PBE+D3(BJ) run on monoclinic GaNbTe4 [#10] finished: mean distance from the Te site to its 3 nearest neighbours = 2.809 Å
DFT-PBEsol run on monoclinic MgInTe2I [#10] finished: mean distance from the Te site to its 3 nearest neighbours = 2.857 Å